vdW-DF2 run on SOCl2 adsorbed on bare W(110), coverage 0.88 per nm², reacted: split into S (on W), O (on W) and 2 × Cl (on W), 1 S-O and 2 S-Cl bonds opened finished: shortest adsorbate–surface O–W distance = 2.07 Å
r²SCAN+rVV10 run on H2O adsorbed at the bare WC(0001) surface terminated by W atoms, coverage 1.14 per nm², intact finished: shortest adsorbate–surface O–W distance = 2.29 Å, maximum change in O–H bond length upon adsorption = 0.009 Å